Simulation summary

low quartz (SiO2), (P_Si–Zr_Si) defect complex, charge +1, atom: O with 1 P at 1.51 Å and 1 Zr at 2.03 Å, 1.5 Å from the defect
functional: r2SCAN meta-GGA
QTAIM atomic charge of O in the ground state: -1.46 e
O Bader charge variation ΔQ with respect to the perfect lattice: 0.16 e

alpha-Al2O3 in R-3c, Ga on Al's site next to N on O's site, charge -1
functional: r2SCAN meta-GGA
O Bader charge (one atom, 2.9 Å from the defect center): -1.69 e
O Bader charge (one atom, 3.0 Å from the defect center): -1.62 e
O Bader charge (one atom, 3.1 Å from the defect center): -1.69 e
Al Bader charge (one atom, 3.2 Å from the defect center): 2.52 e
O Bader charge (one atom, 3.3 Å from the defect center): -1.68 e
O Bader charge (one atom, 3.4 Å from the defect center): -1.69 e